## GaIn2Sc3N6 in No. 38, neutral Sc vacancy (V_{Sc}) (site 3 of 3), supercell size: 24 atoms, reference: pure elements
WC results
remark: doubtful: it includes the strain energy of another functional's geometry
defect formation enthalpy ΔHf: 9.52 eV

## IrWHf2O8 in No. 35, neutral Hf vacancy (V_{Hf}) (site 1 of 2), supercell size: 24 atoms, reference: pure elements
PBEsol results
defect formation enthalpy ΔHf: 8.55 eV